Formula  Symmetry  System  Functional  Result
magnesium cadmium zinc sulfide (Mg3CdZn2S6)  No. 156  -  PBE  V/N 23 Å^3/atom
Ta-Ni-Cu-Ga compound TaNi3Cu3Ga  No. 47  -  PBEsol  formation energy from the elements -0.1 eV/atom
HfWO4  Pc  +3.6% shear strain between [001] and [010]  PBEsol  DOS within ~0.4 eV of EF 0.336 states/eV per atom; strain energy Es 5.682 meV per atom; τ_shear 4.651 GPa
ordered AlTa0.5Nb0.5O4  No. 8  under uniaxial strain of -3% in the [010] direction  SevenNet-l3i5 (machine-learned potential)  strain energy Es 8.596 meV per atom; uniaxial stress (tension positive) -7.514 GPa